Calculated properties

Formula; Case; Functional; Remark; ¹⁴N principal hyperfine coupling constant (smallest in magnitude) [MHz]; Nitrogen-14 hyperfine interaction tensor eigenvalue with the middle absolute value [MHz]; Largest-magnitude principal component of the nitrogen-14 hyperfine interaction [MHz]; Core contribution to A_iso(¹⁴N) [MHz]
aluminum nitride; nearest-neighbor Y_{Al}–Ge_{Al} pair, charge 0, spin 1/2, about C1 symmetry, nucleus: N with 3 Al at 1.87 to 1.91 Å and 1 Ge at 1.96 Å, 1.96 Å from the atom with the most spin; DFT-HSE06; this charge is never the stable one; 50.3; 50.6; 64.0; -3.56